Computed values

native oxide of molybdenum, modeled as amorphous MoO3 with 4.1 OH per nm², reaction SiMe2(NMe2)2 → SiMe2(NMe2)* + NMe2* (SiMe2(NMe2)2 = bis(dimethylamino)dimethylsilane), 1.46 nm² cell, gas at 10 Pa by transition-state theory on HSE06-D3(BJ)//r2SCAN+rVV10 (remark: r2SCAN+rVV10 missed its lab check on sticking probabilities; a structure isn't fully relaxed; an electron probably moves on adsorption; one patch of a glass that a learned potential made; the adsorbed molecule is an ion; with estimated vibrations) => lg(k/s⁻¹) for the reaction starting from the adsorbed state, 250 °C -0.5
the gas-phase reaction In(NHtBu)3 → In(NHtBu)2 + NHtBu by CCSD(T)//PBE0-D3(BJ) (remark: not checked against measurements) => bond dissociation energy at 298 K (as an enthalpy) 278.7 kJ mol⁻¹
pair of neutral Li and Sb atoms in vacuum, lowest electronic state found, classical scattering by the repulsive part of the potential, by centre-of-mass energy by scalar-relativistic CCSD(T) (remark: not checked against measurements) => MTCS at 100 eV 2.23 Å², MTCS at 300 eV 1.18 Å², MTCS at 1000 eV 0.490 Å², MTCS at 3000 eV 0.196 Å²
zinc-blende GaAs [F-43m], vacancy on the As sublattice neighboring the H interstitial, charge +1, spin 1/2, about Cs symmetry by PBEsol on HSE06 geometries (remark: this charge is never the stable one) => N↑ − N↓ summed over all As atoms 0.31 electrons, N↑ − N↓ summed over all Ga atoms 0.60 electrons, N↑ − N↓ summed over all H atoms 0.09 electrons
model of the native oxide film on cobalt, wurtzite CoO(0001) with bridging OH at a surface density of 5.7 nm⁻², reaction Hf(OiPr)4 → Hf(OiPr)3* + OiPr* (Hf(OiPr)4 = tetraisopropoxohafnium), 1.40 nm² cell, gas at 10 Pa by transition-state theory on HSE06-D3(BJ)//r2SCAN+rVV10 (remark: r2SCAN+rVV10 missed its lab check on sticking probabilities; includes a rearrangement of the surface; the product can fall back, so it assumes a further step that takes 1 s; the saddle may be that of another motion; with estimated vibrations) => log10(net TOF / s⁻¹) at 150 °C, without competing reactions -5.2, log10(net TOF / s⁻¹) at 250 °C, without competing reactions -4.2, log10(net TOF / s⁻¹) at 350 °C, without competing reactions -3.5, log10(net TOF / s⁻¹) at 450 °C, without competing reactions -3.1
Ta3N5 [Cmcm], interstitial Ru by HSE06 hybrid DFT (remark: a lower state may be missing; less sure for a partly filled d or f shell; a charge may not be stable; an unsure finite-size correction; this method missed its lab check) => (+5/+4) defect level above the top of the valence band 0.15 eV, (+5/+4) defect level below the bottom of the conduction band 2.12 eV
the reaction (Cp)* → cyclo[CCHCHCHCH]* + H* on Si-terminated NbSi2(10-12) by harmonic transition-state theory on rev-vdW-DF2 (remark: this method missed its lab check on barriers) => log₁₀ of the forward rate constant kf (s⁻¹) at 200 °C 4.5, log₁₀ of the forward rate constant kf (s⁻¹) at 300 °C 6.1, log₁₀ of the forward rate constant kf (s⁻¹) at 400 °C 7.2
amorphous Si3N4 with surface densities of 4.3 NH2 and 4.3 NH per nm², reaction RuCpEt(CO)2 → Ru(C5H5)Et(CO)* + CO (RuCpEt(CO)2 = dicarbonyl(cyclopentadienyl)(ethyl)ruthenium) at a full inhibitor layer of acetic acid (bound by AcOH + NH2* → C2H3O2* + NH3; 4.3 per nm²), less one molecule per cell,, 1.16 nm² cell by ωB97M-V//r2SCAN+rVV10 (remark: not checked against measurements; its edge-sharing tetrahedra may be unusually reactive; one patch of a glass that a learned potential made; the separated products may be too high; the slab has a lower form) => E(separated products) − E(separated reactants) 0.62 eV
gas-phase reaction TeMeCl → TeCl + Me by a collision-limit estimate on PBE0-D3(BJ) (remark: not checked against measurements; spin-orbit coupling is treated only roughly) => log10 k∞ (s⁻¹), upper bound, 200 °C -7.1, log10 k∞ (s⁻¹), upper bound, 300 °C -2.9, log10 k∞ (s⁻¹), upper bound, 400 °C 0.1
low-density amorphous InGaZnO4 (mass density 5.53 g/cm³) containing an H_i defect, 168-atom sample no. 8, Fermi level at the conduction band minimum, against ½H2 by DD-PBE0 (remark: a learned potential made the glass; the activation energy is too high, to judge by measurements) => formation plus migration energy for long-range diffusion, from the lowest-energy site, charge state +1 1.00 eV
the aqueous conversion of [La(HO2)3(H2O)3] (roughly tricapped trigonal prismatic, singlet, ligand bound by 3 O and 3 OH, protonated at coordinated O ×3) to [La(HO2)3(H2O)2] (square antiprismatic, singlet, ligand bound by 3 O and 3 OH, protonated at coordinated O ×3), balanced by liquid water; ligand, in any protonation state: peroxide by LC-ωPBE-D3(BJ)/SMD//B3LYP-D4 with no outer waters (remark: not checked against measurements) => ΔG⦵ at 25 °C -1.8 kJ mol⁻¹
clean Pt(111), one impact of a neutral 6.8 eV Xe atom, incident at 45° from the normal, on a line that passes 1.61 Å from Pt at the top and 1.20 Å from Pt at the top, slab at 0 K, depths below the host's highest atom, negative above it by r2SCAN molecular dynamics (remark: one trajectory, not a mean) => net potential-energy increase ΔEp after 108.4 fs 1.77 eV, net potential-energy increase ΔEp after 133.7 fs 1.79 eV, net potential-energy increase ΔEp after 187.5 fs 1.73 eV, net potential-energy increase ΔEp after 239.9 fs 1.52 eV, net potential-energy increase ΔEp after 316.7 fs 1.15 eV, net potential-energy increase ΔEp after 368.3 fs 0.64 eV
Ge-H bond cleavage in GeH2(SiH3)-H (SiGe cluster model) by aqueous HF2⁻, 3 further explicit waters, etchant at 1 mol/L, direct path with no adduct by ωB97M-V/SMD//B3LYP-D4 (remark: this method missed its lab check; ωB97M-V's barriers for Ge and SiGe are far above those from measured etch rates) => ΔG‡ component at 25 °C from the electronic energy in vacuum 47.1 kJ mol⁻¹, continuum solvation contribution to ΔG‡ at 25 °C 36.2 kJ mol⁻¹, zero-point correction to the Gibbs free energy barrier at 25 °C 0.1 kJ mol⁻¹, ΔH_therm contribution to ΔG‡(25 °C) 2.4 kJ mol⁻¹, entropic component of the activation free energy (−TΔS, 25 °C) 43.8 kJ mol⁻¹
CaRh2Ge2 [I4/mmm], (001) top surface, current along [100], single crystal with fully diffuse surfaces by r2SCAN + a Boltzmann size-effect model (remark: not checked against measurements; its bulk resistivity comes from a calculation that missed its lab check) => electrical resistivity at T = 295 K for a square cross-section interconnect line with 5 nm width 65.1 μΩ·cm, electrical resistivity at T = 295 K for a square cross-section interconnect line with 10 nm width 40.7 μΩ·cm, electrical resistivity at T = 295 K for a square cross-section interconnect line with 20 nm width 28.3 μΩ·cm
an extra H atom in amorphous W2N, in one cell, at the highest saddle of the easiest endless path, with nearby atoms W 1.77, W 1.83, W 1.86 Å away by r2SCAN meta-GGA (remark: a learned potential made the glass) => imaginary vibrational frequency of H in the fixed host (lowest of three modes) 636 cm⁻¹, frozen-host H vibrational frequency ν2 (second of three in ascending order) 1365 1/cm, vibration frequency of the stiffest of the three hydrogen modes in a static host 1804 1/cm
amorphous In-Ga mixed oxide with a molar In-to-Ga ratio of 1:2, In atom (neighbours O at 2.12, 2.13, 2.18, 2.21, 2.29 and 2.39 Å; nearest metal Ga at 3.25 Å; 4.34 Å from the defect) at interstitial H (charge 0; as H on metal; nearest metals Ga at 2.1 Å, Ga at 2.5 Å, In at 2.5 Å, Ga at 2.6 Å and Ga at 3.1 Å) by r2SCAN meta-GGA (remark: a learned potential made the glass; this form is never the stable one in HSE06) => s-channel spin population in the atom's projector augmented-wave sphere 0.001 electrons, p-electron spin moment of the atom within its PAW sphere 0.002 electrons, d-projected spin population within the atomic PAW sphere 0.001 electrons